Simulation summary

Q: What does ωB97X-D3(BJ) give for the reactant complex for gas-phase abstraction from WOF4 by SiH3 to give WOF3 and SiH3F (spin-1/2 state)?
A: The W–F distance (bond broken in the reaction) is 1.86 Å, the W-F Mayer bond order (bond broken by the reaction) is 1.00, the r_Si–F (bond formed during the reaction) is 3.19 Å and the silicon-fluorine bond order from Mayer analysis for the bond that the reaction forms is 0.00.